Calculated properties

MgVPO2F8 (Cm) / SCAN (remark: doubtful: it includes the strain energy of another functional's geometry) / energy of formation: -2.90 eV/atom
ordered Sn0.125Si0.875 (P3m1), +3.6% biaxial strain in the (0001) plane / r2SCAN meta-GGA / volume: 23.1 Å³/atom
In4BiSb2Se (I-42m) / r2SCAN+SOC / energy of formation: -0.22 eV/atom
Ta2NbSe6H3 (Cm) / r2SCAN+rVV10 / hole mass (harmonic mean over directions): 0.888 m_e
ScTa3Zr2 (P-62m) / HSE06 hybrid DFT (remark: without LO-TO splitting) / top optical phonon: 253 cm-1
PH2F3 (Cmcm) / rVV10 (remark: doubtful: two programs disagree under rVV10) / volume: 11.2 Å³/atom
Sr2LaBiO6 (R-3) / GGA-PBEsol / elastic constant C13: 61.98 GPa / elastic constant C33: 145.8 GPa / elastic constant C44: 45.75 GPa / Poisson's ratio (Hill average): 0.301 / longitudinal speed of sound in a polycrystal: 5.170 km/s / transverse speed of sound in a polycrystal: 2.756 km/s
Hf2TiCN (R3m) / optB86b-vdW / density of states within about 0.2 eV of the Fermi level: 0.679 states/eV per atom
InGa5As6 (P31m), +3% uniaxial strain along [11-20] / MACE-MPA-0 (machine-learned potential) / volume: 25.1 Å³/atom
YMoO3 (Pnma), +2.4% uniaxial strain along [001] / CHGNet 0.3.0 (machine-learned potential) (remark: not the ground state) / volume: 13.1 Å³/atom
PdAu3 (Pmm2) / GGA-PBEsol / electron-phonon coupling constant λ: 0.123 / electrons' mean free path at 300 K: 35.52 nm
ordered ZrVSn0.5Ge0.5 (Imma) / optB88-vdW (remark: doubtful: it includes the strain energy of another functional's geometry) / energy of formation: -0.44 eV/atom
ordered In0.25Ga0.25Al0.5P (I-4) / HSE06 hybrid DFT / energy of mixing from InAlP2 and GaAlP2 in the I-42d structure: 7.474 meV/atom
SrCoRuGe2 (I-4m2) / r2SCAN+rVV10 / volume: 18.1 Å³/atom
HgInPTe (R3m), +1.5% biaxial strain in the (10-10) plane / GGA-PBEsol / calculated band gap: 0.00 eV
ordered Cd0.75Hg0.25S0.5Se0.5 (R3m) / MS-PBEl / volume: 27.8 Å³/atom